Task: estimate the r2SCAN+rVV10 result for monolayer MoSe2 with an adsorbed Ti_4 cluster (lowest-energy flat-lying configuration).
Answer: closest Ti···Ti contact within the cluster 2.69 Å, shortest bond length to surface Se 2.38 Å, Q_Bader of the cluster 3.21 e, total Hirshfeld spin moment of the cluster 2.8 μB and adhesion energy relative to the free cluster frozen in its supported geometry (positive = bound) 6.62 eV